Calculated properties

An O atom (bonded to 1 In, 1 Ga and 1 Zn; 3.40 Å from the defect) at an O vacancy (charge 0; the missing O was bonded to 1 In, 1 Ga and 2 Zn; nearest metals In at 1.7 Å, Zn at 1.9 Å, Zn at 2.1 Å, Ga at 2.6 Å and In at 3.3 Å) in glassy InGaZnO4 was studied in r2SCAN (remark: such values missed their lab check; a learned potential made the glass; the sign means little, as η is near 1), where its ¹⁷O QCC (C_Q) equals 3.75 MHz and its quadrupolar asymmetry equals 0.97.